We ran RPBE on rescaled r²SCAN geometries on brittle cleavage on a (111) plane containing an interstitial fluorine layer in copper (Cu) (No. 225) (4.52 F per nm² or 1 per 4 primitive cells of the plane, neutral cell, cut between atomic planes 2.06 Å apart) (remark: not checked against measurements) and found that its rigid ΔW_sep per F atom (doped minus pure crystal) is -2.45 eV, its σ_max of the rigid traction–separation curve (estimated at the r²SCAN peak position) is 5.03 GPa and its peak traction change Δσ_max/σ_max,0 relative to the pure crystal (estimated at the r²SCAN peak opening) is -71.0 %.
We ran ωB97M-V//ωB97X-D3(BJ) on dissociative ionization of gaseous NiBr2 into NiBr + Br⁺ + 2 e⁻ by electron impact (remark: not checked against measurements) and found that its thermochemical onset at 0 K is 14.72 eV.
We ran DFT-r2SCAN on Cu on Ga's site in β-Ga2O3 (C2/m) (on the 4i site with 6 O neighbours at a mean 2.00 Å) (remark: the spin is unsure) and found that its number of unpaired spins in charge state 0 is 2, its number of unpaired spins in charge state -1 is 1, its local magnetic moment on the Cu atom in charge state 0, within its PAW sphere is 0.99 μ_B and its local magnetic moment on the Cu atom in charge state -1, within its PAW sphere is 0.71 μ_B.
When N_Si-Zn_Si in silicon (Si) (charge -1, C3v symmetry, local vibrational mode: the only one, 2-fold degenerate) is calculated with PBEsol at r²SCAN's lattice, the harmonic wavenumber for a supercell of 64 lattice sites with single-k-point sampling is 610 cm⁻¹.
When an O atom (bonded to 1 Ga and 3 Zn at 1.87 to 1.98 Å) in amorphous In-Ga-Zn oxide (In:Ga:Zn = 1:3:2) (defect-free, quenched sample 1) is calculated with DFT-r2SCAN (remark: such values missed their lab check; a learned potential made the glass), the ¹⁷O quadrupolar coupling constant C_Q is 2.12 MHz and the EFG asymmetry parameter η is 0.09.
When an In atom (bonded to 6 O; 2.46 Å from the defect) at interstitial H (charge +1; as a hydroxyl; nearest metals Ga at 2.3 Å, In at 2.5 Å, Ga at 2.5 Å, Zn at 2.6 Å and Ga at 2.7 Å) in amorphous InGaZnO4 (cooled at 270 K/ps) is calculated with DFT-r2SCAN (remark: not checked against measurements; a learned potential made the glass; without the cell's charged background, about 0.2 eV higher per unit of positive charge; with the core hole its sign may differ), the initial-state chemical shift of the In 1s binding energy from its mean in the defect-free film is 0.00 eV and the change in the atom's initial-state In 1s binding energy on introducing the defect is 0.32 eV.
We ran harmonic transition-state theory on rev-vdW-DF2 on CHC* → C2* + H* on Ru(0001) already carrying 3.9 × 10¹⁴ O adatoms/cm² (1.02 nm² cell) (remark: this method missed its lab check on clean surfaces' barriers; the layer rearranges into a higher form than its reference, and a lower one may exist) and found that its log10(k1/s⁻¹), forward step, T = 200 °C is -0.5, its log10(k1/s⁻¹), forward step, T = 300 °C is 2.0, its log10(k1/s⁻¹), forward step, T = 400 °C is 3.7 and its log10 of the reverse reaction rate per site in s⁻¹ at unit coverages and 300 °C is 7.7.
We ran DFT-PBEsol on the 180° domain wall on the (31-40) plane in wurtzite BN (an IDB* with a kink every 3½ cells, whose step moves those kinks) (remark: not checked against measurements) and found that its domain wall energy is 910.1 mJ/m², its Ea for one-step motion of the whole domain wall, per unit area is 457.7 mJ/m² and its ΔP between the adjacent domains is 426.7 μC cm⁻².